Task: estimate the r2SCAN+rVV10 result for the reaction Ga-O + H2 → Ga-H + H-O of one molecule with one Ga-O bond in a-Ga$_{2}$O$_{3}$ (once the molecule has reacted with one 1.79 Å bond between the attacked Ga (bonded to 4 O) and the leaving O (bonded to 2 Ga, bond angle 103°), selected for its low transition state) (remark: a learned potential made the glass; other bonds change too; reducing the cations instead may be far more favourable).
Answer: distance between the attacked Ga and the leaving O 2.90 Å, separation between the Ga under attack and the incoming molecule's attacking H 1.55 Å, H–H separation between the attacking and transferring atoms of the molecule 2.85 Å and leaving O–transferred H separation 0.98 Å